Calculated properties

compound  space group  case  functional  average hole effective mass (HSE06) [m_0]  experimental value
Mg₉Sb₂AsN₃  P3̄m1  -  HSE06 with spin-orbit coupling where it matters, averaged at 300 K, over all directions  0.41  -
Al₃AsTe₃  C222₁  carriers: holes  HSE06 with spin-orbit coupling where it matters, averaged at 300 K, over all directions  0.58  -
AgGaAl₂P₂S₂  Pmc2₁  carriers: holes  HSE06 with spin-orbit coupling where it matters, averaged at 300 K, over all directions  0.59  -
HgAl2Te4  I-42m  carriers: holes  HSE06 with spin-orbit coupling where it matters, averaged at 300 K, over all directions  0.45  -
Al₂GeTe  I4̄2d  -  HSE06 with spin-orbit coupling where it matters, averaged at 300 K, over all directions  0.45  -
Be₂SeS  Pmc2₁  -  HSE06 with spin-orbit coupling where it matters, averaged at 300 K, over all directions  0.51  -
ZnBe₃Se₄  C2  -  HSE06 with spin-orbit coupling where it matters, averaged at 300 K, over all directions  0.60  -
aluminium telluride  Cmc2₁  carriers: holes  HSE06 with spin-orbit coupling where it matters, averaged at 300 K, over all directions  0.59  -
Cu₂MgAl₃PS₅  P4̄  carriers: both  HSE06 with spin-orbit coupling where it matters, averaged at 300 K, over all directions  2.08  -
Sr₂Al₄PoTe₇  C2  carriers: holes  HSE06 with spin-orbit coupling where it matters, averaged at 300 K, over all directions  0.54  -
ZnInGaP₄H₄  I4̄  -  HSE06 with spin-orbit coupling where it matters, averaged at 300 K, over all directions  0.68  -
Mg2ZnBeTe4  Pmn21  carriers: holes  HSE06 with spin-orbit coupling where it matters, averaged at 300 K, over all directions  0.60  -
MgHg₃Te₄  P4̄3m  -  HSE06 with spin-orbit coupling where it matters, averaged at 300 K, over all directions  0.51  -
Rb₂CdZnH₂Te₂  P2₁/m  carriers: holes  HSE06 with spin-orbit coupling where it matters, averaged at 300 K, over all directions  0.80  -
zinc blende silicon carbide  -  -  HSE06 with spin-orbit coupling where it matters, averaged at 300 K  0.68  hole mass 0.45 m_e (3C)
Mg₂Al₂GeTe₃  P2₁  carriers: holes  HSE06 with spin-orbit coupling where it matters, averaged at 300 K, over all directions  0.55  -
calcium hydride  Fm3̄m  -  HSE06 with spin-orbit coupling where it matters, averaged at 300 K, over all directions  0.30  -
Tl₂In₂SeS₃  C2/c  carriers: holes  HSE06 with spin-orbit coupling where it matters, averaged at 300 K, over all directions  0.41  -
In5Al3Te12  P1  carriers: holes  HSE06 with spin-orbit coupling where it matters, averaged at 300 K, over all directions  0.52  -
BaPbS2  C2/c  -  HSE06 with spin-orbit coupling where it matters, averaged at 300 K, over all directions  0.54  -
Cu₂BeSiSeS₃  Pc  carriers: holes  HSE06 with spin-orbit coupling where it matters, averaged at 300 K, over all directions  0.82  -
Mg₆ZnAlSbTe₇  Pm  carriers: holes  HSE06 with spin-orbit coupling where it matters, averaged at 300 K, over all directions  0.53  -
AgGaSi₃H₂Br₃  P1̄  carriers: holes  HSE06 with spin-orbit coupling where it matters, averaged at 300 K, over all directions  0.56  -
TlGeCl3  P212121  -  HSE06 with spin-orbit coupling where it matters, averaged at 300 K, over all directions  1.36  -